Simulation summary

Q: What does ωB97M-V/SMD//B3LYP-D4 give for the aqueous oxidation of the Si-Si bond of Si(OH)3-SiH(SiH3)2 (a cluster model of silicon) by peracetic acid (3 further explicit waters, etchant at 1 mol/L, multistep oxidation) (remark: this method missed its lab check)?
A: The ΔG‡(25 °C, largest rise from reactants or any earlier minimum) is 68.3 kJ/mol, the log10(k_Eyring/s⁻¹) per bond at 25 °C with 1 mol/L etchant is 0.8 and the log10 of the dilute-limit bimolecular TST rate constant per bond in M⁻¹ s⁻¹ at 25 °C is 0.8.